[LDA] BiSSbTe2 (space group R3m), -1% (0001) biaxial strain: hole eff. mass (directional harmonic avg.) = 0.063 m_e, energy relative to the unstrained structure = 1.504 meV per atom, average in-plane stress (tensile positive) = -0.852 GPa
[PBEsol] AsGaPTl (space group R3m), using the InGaPAs cell parameters: lowest zone-center optical phonon frequency (negative if imaginary) = 40.76 cm^-1